Simulation summary

a (11-20)-oriented Cd₂Zn₂Se₃Te surface [R3m] (8.4-Å-thick slab) was studied in HSE06, where its ionisation energy equals 6.08 eV. Within PBEsol, a (10-10)-oriented NbAu₂ surface [P6/mmm] (12.0-Å-thick slab) is found to have a work function Φ of 5.40 eV. Sb substituting for Bi (site 2 of 2) in GeBi4Te7 [P-3m1] (1 in 12) was studied in HSE06 (remark: doubtful: it includes the strain energy of another functional's geometry), where its substitution energy E_sub equals 0.32 eV. Within LDA, SnGe7 [P-4m2] is found to have a computed gap between the highest occupied and lowest unoccupied levels of 0.000 eV.